With ωB97M-V/SMD//B3LYP-D4 with no outer waters, we obtain for aqueous [Ir(NH3)4(H2O)2]⁴⁺ (octahedral, doublet) a lowest Wiberg bond order from Ir to ammonia of 0.46, a highest Wiberg bond order from Ir to ammonia of 0.58 and a Wiberg bond order from Ir to water of 0.46.